r2SCAN+rVV10 gives Ru adatom on freestanding 1H-MoS2 (monolayer, ε = 6% biaxial tension) with one S vacancy on each side, nearest to each other (at the relaxed adatom position) (remark: the spin state depends on the k-mesh) a site-projected moment of Ru (Hirshfeld scheme) of 0.28 μB and a total magnetic moment of 2 μB.